{"formula": "Si-N bond breaking by HF(aq) in SiCN modeled as a Si(CH3)(NH2)2-NHSiH3 cluster", "case": "associative pathway, 3 additional explicit waters, etchant concentration 1 mol/L", "xc": "LC-ωPBE-D3(BJ)/SMD//B3LYP-D4", "remark": "this method missed its lab check; probably overstates the barrier, as another protonated group would leave first; ωB97M-V's Si-N barriers are far below those from measured etch rates", "Gibbs energy barrier at 25 °C (largest rise from the reactants or any minimum reached first, even off the path) [kJ/mol]": 61.6, "log10 of the Eyring rate per bond in s⁻¹ (25 °C, 1 mol/L of etchant)": 2.0}
{"formula": "Si–Ge bond oxidation by aqueous HO2⁻ in the Si(OSiH3)2(GeH3)-GeH3 cluster model of native-oxide-covered SiGe", "case": "reactants plus 3 explicit H2O, etchant conc. 1 M, multistep oxidative route", "xc": "ωB97M-V/SMD//B3LYP-D4", "remark": "this method missed its lab check; rough, as its top isn't a saddle; ωB97M-V's barriers for Ge and SiGe are far above those from measured etch rates", "Gibbs energy barrier at 25 °C (largest rise from the reactants or any minimum reached first) [kJ/mol]": 33.5, "log10 of the Eyring rate per bond in s⁻¹ (25 °C, 1 mol/L of etchant)": 6.9, "log10 of the second-order Eyring rate constant per bond in L mol⁻¹ s⁻¹ (25 °C, dilute limit)": 6.9}
{"formula": "Ge-H bond oxidation by H2O2 in water (SiGe cluster model Ge(SiH3)F2-H)", "case": "reactants plus 3 explicit H2O, etchant conc. 1 M, multistep oxidative route", "xc": "ωB97M-V/SMD//B3LYP-D4", "remark": "this method missed its lab check; probably too high, as this functional overestimates saddles with a long O-O bond; ωB97M-V's barriers for Ge and SiGe are far above those from measured etch rates", "Gibbs energy barrier at 25 °C (largest rise from the reactants or any minimum reached first) [kJ/mol]": 131.4, "log10 of the Eyring rate per bond in s⁻¹ (25 °C, 1 mol/L of etchant)": -10.2, "log10 of the second-order Eyring rate constant per bond in L mol⁻¹ s⁻¹ (25 °C, dilute limit)": -10.2}
{"formula": "the aqueous cleavage of the Si-O bond of Si(OSiH3)(OH)F-OSiH3 (a cluster model of SiO2) by OH⁻", "case": "3 further explicit waters, etchant at 1 mol/L, an alternative to the lowest path found, associative path", "xc": "DLPNO-CCSD(T)/CBS//B3LYP-D4 plus ωB97M-V/SMD solvation", "remark": "this method missed its lab check", "Gibbs energy barrier at 25 °C (largest rise from the reactants or any minimum reached first) [kJ/mol]": 74.0}
{"formula": "the aqueous cleavage of the Si-Si bond of SiH2(SiH3)-SiH3 (a cluster model of silicon) by HF2⁻ with NH4⁺", "case": "3 further explicit waters, etchant at 1 mol/L, its parts already together, associative path", "xc": "PBE0-D3(BJ)/SMD//B3LYP-D4", "remark": "this method missed its lab check", "Gibbs energy barrier at 25 °C (largest rise from the reactants or any minimum reached first) [kJ/mol]": 104.9, "log10 of the Eyring rate per bond in s⁻¹ (25 °C, 1 mol/L of preassociated etchant)": -5.6}
{"formula": "Si-O bond breaking by HCl(aq) in SiO2 modeled as a Si(OH)2F-OSi(OH)3 cluster", "case": "reactants plus 3 explicit H2O, preformed etchant complex conc. 1 M, associative mechanism", "xc": "ωB97M-V/C-PCM//B3LYP-D4", "remark": "this method missed its lab check", "Gibbs energy barrier at 25 °C (largest rise from the reactants or any minimum reached first) [kJ/mol]": 78.4, "log10 of the Eyring rate per bond in s⁻¹ (25 °C, 1 mol/L of preassociated etchant)": -0.9}
{"formula": "hydrolytic cleavage of the silicon–carbon bond in Si(OH)3-CH2SiH3 (a molecular model for SiC or SiCO) by H3O⁺ in aqueous acid", "case": "dissociative reaction path, 1 M etchant, 3 added explicit waters", "xc": "ωB97M-V/SMD//B3LYP-D4", "remark": "this method missed its lab check; probably too high, as the hydronium must stay beside the bond", "Gibbs energy barrier at 25 °C (largest rise from the reactants or any minimum reached first) [kJ/mol]": 164.3, "log10 of the Eyring rate per bond in s⁻¹ (25 °C, 1 mol/L of etchant)": -16.0, "log10 of the second-order Eyring rate constant per bond in L mol⁻¹ s⁻¹ (25 °C, dilute limit)": -16.0}
{"formula": "OH⁻-mediated Al–Sb bond scission in the AlSb model cluster Al(OH)2(H2O)-SbH2 in water", "case": "1 M etchant, +3 explicit H2O, hydrolytic cleavage", "xc": "LC-ωPBE-D3(BJ)/SMD//B3LYP-D4", "remark": "this method missed its lab check; the metal has fewer neighbors than in many solids, so may react far more easily than its film; the metal may hold too few waters; ωB97M-V's barriers on metals are below measured ones", "Gibbs energy barrier at 25 °C (largest rise from the reactants or any minimum reached first) [kJ/mol]": 9.9, "log10 of the Eyring rate per bond in s⁻¹ (25 °C, 1 mol/L of etchant)": 11.1}
{"formula": "the aqueous cleavage of the Si-O bond of Si(OH)3-OSiH3 (a cluster model of SiO2) by NH2OH (by its O)", "case": "3 further explicit waters, etchant at 1 mol/L, associative path", "xc": "r²SCAN-D4/SMD//B3LYP-D4", "remark": "this method missed its lab check", "Gibbs energy barrier at 25 °C (largest rise from the reactants or any minimum reached first) [kJ/mol]": 79.9, "log10 of the Eyring rate per bond in s⁻¹ (25 °C, 1 mol/L of etchant)": -1.2}
{"formula": "the aqueous cleavage of the Si-H bond of Si(SiH3)3-H (a cluster model of silicon) by HF", "case": "3 further explicit waters, etchant at 1 mol/L, direct path with no adduct", "xc": "LC-ωPBE-D3(BJ)/SMD//B3LYP-D4", "remark": "this method missed its lab check", "Gibbs energy barrier at 25 °C (largest rise from the reactants or any minimum reached first) [kJ/mol]": 109.7, "log10 of the Eyring rate per bond in s⁻¹ (25 °C, 1 mol/L of etchant)": -6.4}
{"formula": "aqueous-phase In–O bond scission by HF + H3O⁺ in the In2O3 model cluster InF2(H2O)-OIn(OH)2(H2O)", "case": "microsolvated by 3 additional waters, etchant at 1 mol L⁻¹ with its components already associated, alternative to the lowest-energy path found, new group first adds to the metal", "xc": "LC-ωPBE-D3(BJ)/SMD//B3LYP-D4", "remark": "this method missed its lab check; the metal has fewer neighbors than in many solids, so may react far more easily than its film; the metal may hold too few waters; ωB97M-V's barriers on metals are below measured ones; forms with a further bridge, which can be much lower, were left out", "Gibbs energy barrier at 25 °C (largest rise from the reactants or any minimum reached first) [kJ/mol]": 64.3}
{"formula": "the aqueous oxidation of the Ge-Si bond of Ge(SiH3)(OH)2-SiH3 (a cluster model of SiGe) by HO2⁻", "case": "4 further explicit waters, etchant at 1 mol/L, multistep oxidation", "xc": "ωB97M-V/C-PCM//B3LYP-D4", "remark": "this method missed its lab check; ωB97M-V's barriers for Ge and SiGe are far above those from measured etch rates", "Gibbs energy barrier at 25 °C (largest rise from the reactants or any minimum reached first) [kJ/mol]": 9.8, "log10 of the Eyring rate per bond in s⁻¹ (25 °C, 1 mol/L of etchant)": 11.1}
{"formula": "the aqueous cleavage of the Ge-H bond of Ge(GeH3)2(SiH3)-H (a cluster model of SiGe) by water", "case": "3 further explicit waters, in pure water, direct path with no adduct", "xc": "r²SCAN-D4/SMD//B3LYP-D4", "remark": "this method missed its lab check; ωB97M-V's barriers for Ge and SiGe are far above those from measured etch rates", "Gibbs energy barrier at 25 °C (largest rise from the reactants or any minimum reached first) [kJ/mol]": 176.1, "log10 of the Eyring rate per bond in s⁻¹ (25 °C, in pure water)": -18.1}
{"formula": "the aqueous cleavage of the Si-O bond of Si(OH)2F-OSi(OH)3 (a cluster model of SiO2) by OH⁻", "case": "6 further explicit waters, etchant at 1 mol/L, associative path", "xc": "ωB97M-V/SMD//B3LYP-D4", "remark": "this method missed its lab check", "Gibbs energy barrier at 25 °C (largest rise from the reactants or any minimum reached first) [kJ/mol]": 43.6, "log10 of the Eyring rate per bond in s⁻¹ (25 °C, 1 mol/L of etchant)": 5.2}
{"formula": "reaction of NH2OH, via its O atom, with the SiO2 cluster model Si(OH)2F-OSiH3 that breaks the Si–O bond in aqueous solution", "case": "extra explicit waters: 3, etchant: 1 M, mechanism: associative, path: alternative to the lowest found", "xc": "ωB97M-V/SMD//B3LYP-D4", "remark": "this method missed its lab check", "Gibbs energy barrier at 25 °C (largest rise from the reactants or any minimum reached first) [kJ/mol]": 83.1}
{"formula": "cleavage of the Sn–O bond by aqueous F⁻ in the Sn(OH)3-OSn(OH)3 cluster model of SnO2", "case": "pathway with the entering group first bound to the metal, at 1 M etchant with 2 more explicit waters", "xc": "ωB97M-V/C-PCM//B3LYP-D4", "remark": "this method missed its lab check; the metal has fewer neighbors than in many solids, so may react far more easily than its film; the metal may hold too few waters; ωB97M-V's barriers on metals are below measured ones; forms with a further bridge, which can be much lower, were left out", "Gibbs energy barrier at 25 °C (largest rise from the reactants or any minimum reached first) [kJ/mol]": 48.9, "log10 of the Eyring rate per bond in s⁻¹ (25 °C, 1 mol/L of etchant)": 4.2}
{"formula": "the aqueous cleavage of the B-N bond of B(OH)2-NHSiH3 (a cluster model of SiBN) by acid hydrolysis with H3O⁺", "case": "3 further explicit waters, etchant at 1 mol/L, an alternative to the lowest path found, associative path", "xc": "PBE0-D3(BJ)/SMD//B3LYP-D4", "remark": "this method missed its lab check", "Gibbs energy barrier at 25 °C (largest rise from the reactants or any minimum reached first) [kJ/mol]": 53.9}
{"formula": "aqueous cleavage of the Si-O bond of Si(OH)2-O in the ring Si(OH)2O(Si(OH)2O) (a cluster model of strained SiO2) by H3PO4", "case": "associative pathway, 3 additional explicit waters, etchant concentration 1 mol/L", "xc": "LC-ωPBE-D3(BJ)/SMD//B3LYP-D4", "remark": "this method missed its lab check", "Gibbs energy barrier at 25 °C (largest rise from the reactants or any minimum reached first) [kJ/mol]": 19.3, "log10 of the Eyring rate per bond in s⁻¹ (25 °C, 1 mol/L of etchant)": 9.4}
{"formula": "wet-etch step in which F⁻(aq) cleaves the Ge-Ge bond of Ge(SiH3)2(OH)-GeH3 (cluster model of SiGe)", "case": "adduct-free direct pathway, 1 M etchant, 3 added explicit waters", "xc": "LC-ωPBE-D3(BJ)/SMD//B3LYP-D4", "remark": "this method missed its lab check; ωB97M-V's barriers for Ge and SiGe are far above those from measured etch rates", "Gibbs energy barrier at 25 °C (largest rise from the reactants or any minimum reached first) [kJ/mol]": 145.5, "log10 of the Eyring rate per bond in s⁻¹ (25 °C, 1 mol/L of etchant)": -12.7}
{"formula": "OH⁻-mediated Ge–Si bond scission in the SiGe model cluster Ge(SiH3)2F-SiH3 in water", "case": "associative pathway, 3 additional explicit waters, etchant concentration 1 mol/L", "xc": "ωB97M-V/SMD//B3LYP-D4", "remark": "this method missed its lab check; ωB97M-V's barriers for Ge and SiGe are far above those from measured etch rates", "Gibbs energy barrier at 25 °C (largest rise from the reactants or any minimum reached first) [kJ/mol]": 125.7, "log10 of the Eyring rate per bond in s⁻¹ (25 °C, 1 mol/L of etchant)": -9.2, "log10 of the second-order Eyring rate constant per bond in L mol⁻¹ s⁻¹ (25 °C, dilute limit)": -6.1}
{"formula": "H2PO4⁻-assisted hydrolysis of the Si–O bond in Si(OH)3-OSiH3 (SiO2 cluster model) in aqueous solution", "case": "extra explicit waters: 3, etchant: 1 M, mechanism: associative, path: alternative to the lowest found", "xc": "ωB97M-V/C-PCM//B3LYP-D4", "remark": "this method missed its lab check", "Gibbs energy barrier at 25 °C (largest rise from the reactants or any minimum reached first) [kJ/mol]": 65.0}
{"formula": "the aqueous cleavage of the Ge-S bond of Ge(OH)3-SGeH3 (a cluster model of sulfur-passivated germanium) by HF2⁻", "case": "3 further explicit waters, etchant at 1 mol/L, associative path", "xc": "PBE0-D3(BJ)/SMD//B3LYP-D4", "remark": "this method missed its lab check", "Gibbs energy barrier at 25 °C (largest rise from the reactants or any minimum reached first) [kJ/mol]": 57.8, "log10 of the Eyring rate per bond in s⁻¹ (25 °C, 1 mol/L of etchant)": 2.7}
{"formula": "the aqueous cleavage of the Si-N bond of Si(OH)3-N(CH3)2 (a cluster model of SiCN) by OH⁻", "case": "3 further explicit waters, etchant at 1 mol/L, associative path", "xc": "r²SCAN-D4/SMD//B3LYP-D4", "remark": "this method missed its lab check; ωB97M-V's Si-N barriers are far below those from measured etch rates", "Gibbs energy barrier at 25 °C (largest rise from the reactants or any minimum reached first) [kJ/mol]": 46.5, "log10 of the Eyring rate per bond in s⁻¹ (25 °C, 1 mol/L of etchant)": 4.6}
{"formula": "Ge-Si bond breaking by HF(aq) in SiGe modeled as a Ge(SiH3)3-SiH3 cluster", "case": "adduct-free direct pathway, 1 M etchant, 3 added explicit waters", "xc": "PBE0-D3(BJ)/SMD//B3LYP-D4", "remark": "this method missed its lab check; ωB97M-V's barriers for Ge and SiGe are far above those from measured etch rates", "Gibbs energy barrier at 25 °C (largest rise from the reactants or any minimum reached first) [kJ/mol]": 202.5, "log10 of the Eyring rate per bond in s⁻¹ (25 °C, 1 mol/L of etchant)": -22.7}